Computed values

r²SCAN run on Rh3 Ti2 (001) [I4/mmm], t_film = 14.9 Å finished: mean distance to the closest neighbouring atom = 2.549 angstrom, distance between the top and bottom atomic planes of the slab = 13.15 angstrom, shortest interatomic distance d_min = 2.500 angstrom
r²SCAN run on Al3 Cu1 Si2 Y3 (10-10) [P-62m], t_film = 5.9 Å finished: mean distance to the closest neighbouring atom = 2.699 angstrom, distance between the top and bottom atomic planes of the slab = 4.837 angstrom, shortest interatomic distance d_min = 2.625 angstrom
GGA-PBEsol run on UOS [P4/nmm], (100) surface, 5.6 Å film finished: mean distance to the closest neighbouring atom = 2.379 angstrom, distance between the top and bottom atomic planes of the slab = 5.286 angstrom, shortest interatomic distance d_min = 2.108 angstrom
r²SCAN run on Ag1 Al1 Sr2 (010) [P2_1/m], t_film = 9.3 Å finished: mean distance to the closest neighbouring atom = 2.953 angstrom, distance between the top and bottom atomic planes of the slab = 7.131 angstrom, shortest interatomic distance d_min = 2.543 angstrom